Calculations on an O atom (bonded to 2 Ga and 1 Zn; 3.23 Å from the defect) at an O vacancy (charge 0; the missing O was bonded to 1 Ga and 2 Zn; nearest metals Zn at 1.8 Å, Zn at 2.4 Å, Ga at 3.5 Å, Zn at 3.6 Å and Zn at 3.6 Å) in InGaZnO4 in the amorphous state with DFT-r2SCAN (remark: not checked against measurements; a learned potential made the glass; it may ionize in a larger cell; includes a lasting rearrangement of the glass; with the core hole its sign may differ) yield an initial-state chemical shift of the O 1s binding energy from its mean in the defect-free film of -0.24 eV and an initial-state ΔBE(O 1s) vs. the same atom without the defect of -0.61 eV. Calculations on an O atom (bonded to 1 In, 2 Ga and 1 Zn; 3.07 Å from the defect) at interstitial H (charge -1; as a hydroxyl; nearest metals Ga at 2.4 Å, In at 2.6 Å, Zn at 2.7 Å, In at 2.7 Å and In at 2.9 Å) in amorphous In-Ga-Zn oxide (In:Ga:Zn = 3:1:2) with DFT-r2SCAN (remark: not checked against measurements; a learned potential made the glass; metals trap two of the electrons, and in HSE06 such forms are almost never as stable as charge +1; includes a lasting rearrangement of the glass; without the cell's charged background, about 0.2 eV higher per unit of positive charge; with the core hole its sign may differ) yield an initial-state chemical shift of the O 1s binding energy from its mean in the defect-free film of 0.20 eV and an initial-state ΔBE(O 1s) vs. the same atom without the defect of -0.13 eV.